DFT results

[PBEsol] NiCu [P3m1], at 4 GPa: volume = 11 Å³/atom